Calculated properties

We ran harmonic transition-state theory on r²SCAN+rVV10//rev-vdW-DF2 on detachment of the C(CH2)CHCHCHCH ring from Ir(cyclo[C(CH2)CHCHCHCH])* on Ir(111), with both the ring and Ir remaining adsorbed (remark: the same calculation in rev-vdW-DF2 missed its lab check on barriers) and found that its lg(k_fwd/s⁻¹) at 200 °C is 1.4, its lg(k_fwd/s⁻¹) at 300 °C is 3.1, its lg(k_fwd/s⁻¹) at 400 °C is 4.4 and its log10 of the reverse rate constant in s⁻¹ at 300 °C, per site at unit coverages is 4.3. When the reaction MoCl2* → MoCl* + Cl* on Mo(110) precovered with 5.3 C per nm² (1.12 nm² cell) is calculated with harmonic transition-state theory on optB88-vdW//rev-vdW-DF2 (remark: the same calculation in rev-vdW-DF2 missed its lab check on clean surfaces' barriers; the surface itself rearranges; the layer has a lower arrangement that the search missed; the layer rearranges into a higher form than its reference, and a lower one may exist), the lg(k_fwd/s⁻¹) at 200 °C is 9.4, the lg(k_fwd/s⁻¹) at 300 °C is 9.9 and the lg(k_fwd/s⁻¹) at 400 °C is 10.3. When splitting of BH2OC(CH3)(CHC(CH3)(O))* on Ru(0001) into co-product adsorbates acetylacetonate (acac*) and BH2* (acac: acetylacetonate) is calculated with harmonic transition-state theory on rev-vdW-DF2 (remark: this method missed its lab check on barriers), the lg(k_fwd/s⁻¹) at 200 °C is 2.7, the lg(k_fwd/s⁻¹) at 300 °C is 4.5, the lg(k_fwd/s⁻¹) at 400 °C is 5.8, the log10 of the reverse rate constant in s⁻¹ at 300 °C, per site at unit coverages is 7.8 and the log10 of the reactive sticking coefficient at 300 °C is 0.0. We ran harmonic transition-state theory on rev-vdW-DF2 on the reaction RhCp(CO)2* → RhCp(CO)* + CO* on Rh(111) (remark: this method missed its lab check on barriers; it probably has a faster way to split) and found that its lg(k_fwd/s⁻¹) at 200 °C is 12.2, its lg(k_fwd/s⁻¹) at 300 °C is 12.3, its lg(k_fwd/s⁻¹) at 400 °C is 12.4, its log10 of the reverse rate constant in s⁻¹ at 300 °C, per site at unit coverages is 7.1 and its log10 of the reactive sticking coefficient at 300 °C is 0.0. When the reaction Ti(N(CH3)2)3(Cp)* + H* → Ti(N(CH3)2)2(Cp)* + HN(CH3)2* on Si-terminated C54-TiSi2(111) is calculated with harmonic transition-state theory on r²SCAN+rVV10//rev-vdW-DF2 (remark: the same calculation in rev-vdW-DF2 missed its lab check on barriers; the saddle is only one stage's, and another may be higher; DFT didn't follow the whole path), the log10 of the forward reaction rate per site in s⁻¹ at unit coverages and 200 °C is 4.8, the log10 of the forward reaction rate per site in s⁻¹ at unit coverages and 300 °C is 6.5, the log10 of the forward reaction rate per site in s⁻¹ at unit coverages and 400 °C is 7.6 and the log10 of the reverse rate constant in s⁻¹ at 300 °C, per site at unit coverages is 2.2. We ran harmonic transition-state theory on optB88-vdW//rev-vdW-DF2 on the reaction of Sc(CH3CH(CH2)CH3)Cl2* with H* to form ScCl2* and CH3CH(CH3)CH3* on Al/Sc-terminated Al3Sc(111) (remark: the same calculation in rev-vdW-DF2 missed its lab check on barriers; the saddle is only one stage's, and another may be higher; DFT didn't follow the whole path) and found that its log10 of the forward reaction rate per site in s⁻¹ at unit coverages and 200 °C is 4.8, its log10 of the forward reaction rate per site in s⁻¹ at unit coverages and 300 °C is 6.2, its log10 of the forward reaction rate per site in s⁻¹ at unit coverages and 400 °C is 7.3 and its log10 of the reverse rate constant in s⁻¹ at 300 °C, per site at unit coverages is 6.2. When the bond scission of adsorbed CCHCHCHC that gives CCHCHCC* and H* on copper (111) is calculated with harmonic transition-state theory on rev-vdW-DF2 (remark: this method missed its lab check on barriers; a much lower path may exist), the lg(k_fwd/s⁻¹) at 200 °C is -3.5, the lg(k_fwd/s⁻¹) at 300 °C is -0.5, the lg(k_fwd/s⁻¹) at 400 °C is 1.6 and the log10 of the reverse rate constant in s⁻¹ at 300 °C, per site at unit coverages is 3.6.